O-covered Mo(110) (0.50 ML, threefold sites, 2×1), N atom (in C3H8N; bonded to 2 C, and to 2 Mo of the surface) of reacted Hf(NEtMe)4 (split into C9H24HfN3 (on Mo and O) and C3H8N (on Mo)), coverage 0.55 per nm² by RPBE ΔSCF on r2SCAN+rVV10 geometries (remark: its lab check passed, but had no case like this; other products may be lower) → binding energy of the N 1s photoemission line (zero at the Fermi level, calibrated using one measured line) 398.16 eV
amorphous SiO2 with 4.1 F per nm², N atom (bonded to H and 2 C, and to Si of the surface) of intact adsorbed HNMe2, coverage 0.69 per nm² by HSE06 ΔSCF on r2SCAN+rVV10 geometries (remark: its lab check passed, but had no case like this; one small patch, and a learned potential made the glass; the surface is metastable, as it has a lower form) → EB(N 1s) (adsorbate-free surface E_vac = 0, calibrated to one experimental line) 407.03 eV
hydroxylated (001) surface of monoclinic ZrO2 with 7.5 bridging OH groups per nm², N atom (in C8H24N4Ta; bonded to 2 C and Ta; one of 2 alike) of the adsorbed product of the step O-H* + Ta(NMe2)5 → O-Ta(NMe2)4* + HNMe2, coverage 0.93 per nm² by HSE06 ΔSCF on r2SCAN+rVV10 geometries (remark: its lab check passed, but had no case like this; the product may have lower forms) → EB(N 1s) (adsorbate-free surface E_vac = 0, calibrated to one experimental line) 402.82 eV
hydroxylated m-HfO2(-111) with 2.3 terminal OH, 2.3 bridging OH and 2.3 H2O per nm², N atom (in C2H7N, which has no bond to the surface; bonded to H and 2 C; accepting an H bond from O, donating an H bond to O) of reacted Hf(NMe2)4 (split into C6H19HfN3 (with H from the slab, on Hf and O) and C2H7N (with H from the slab, with no bond to the surface)), coverage 0.76 per nm² by r2SCAN ΔSCF on r2SCAN+rVV10 geometries (remark: its lab check passed, but had no case like this; other products may be lower) → EB(N 1s) (adsorbate-free surface E_vac = 0, calibrated to one experimental line) 404.81 eV
pristine copper (111) substrate, N atom (in CH3N; bonded to C, and to 3 Cu of the surface) of the adsorbed product of the step NMe2* → NMe* + CH3* (earlier: NMe2 is adsorbed alone), coverage 1.14 per nm² by PBEsol ΔSCF on r2SCAN+rVV10 geometries (remark: its lab check passed, but had no case like this; the product may have lower forms) → binding energy of the N 1s photoemission line (zero at the Fermi level, calibrated using one measured line) 396.82 eV
β-Si3N4 (0001) surface without adsorbates, surface N atom (bonded to 2 Si, and to Si of the adsorbate; 0.2 Å below the adsorbate-free surface's top heavy atom) beside intact adsorbed Si(OEt)4, coverage 0.67 per nm² by r2SCAN ΔSCF on r2SCAN+rVV10 geometries (remark: its lab check passed, but had no case like this; the surface is metastable, as it has a lower form; partly dissociated, with a bond stretched by over 18%) → EB(N 1s) (adsorbate-free surface E_vac = 0, calibrated to one experimental line) 403.19 eV, EB(N 1s) − EB(substrate N 1s) 0.55 eV, initial-state component of the N 1s binding energy shift with respect to the substrate line 0.39 eV, final-state term of ΔEB(N 1s) relative to the substrate peak 0.16 eV
clean GaAs(110), N atom (in FN; bonded to F, and to As and Ga of the surface) of reacted NF3 (split into FN (on As and Ga) and 2 × F (on Ga)), coverage 0.74 per nm² by r2SCAN ΔSCF on r2SCAN+rVV10 geometries (remark: its lab check passed, but had no case like this; other products may be lower; less sure, as electrons probably drifted into a level that the hole pulls down) → EB(N 1s) (adsorbate-free surface E_vac = 0, calibrated to one experimental line) 404.04 eV
bare Ir(111), N atom (bonded to 2 C and Hf) of intact adsorbed HfCp(NMe2)3, coverage 0.98 per nm² by r2SCAN ΔSCF on r2SCAN+rVV10 geometries (remark: its lab check passed, but had no case like this; partly dissociated, with a bond stretched by over 18%; the hole is probably overscreened in this small cell; a charge-transfer final state, so the main line may lie higher) → binding energy of the N 1s photoemission line (zero at the Fermi level, calibrated using one measured line) 397.59 eV